DFT results

α-quartz SiO2(0001) with 9.7 geminal silanols per nm², reaction O-H* + WF6 → O-WF5* + HF (first ligand exchange), 1.44 nm² cell | HSE06-D3(BJ)//r2SCAN+rVV10 with a ωB97M-V cluster correction (remark: r2SCAN+rVV10 missed its lab check on barriers; a lower path may exist) | activation energy from the adsorbed state: 0.88 eV | relative energy of the TS (separated reactants = 0): 0.56 eV | ΔE‡_rev (from an intermediate): 0.29 eV | overall activation energy (maximum energy increase from any state to any later state, including desorption): 0.88 eV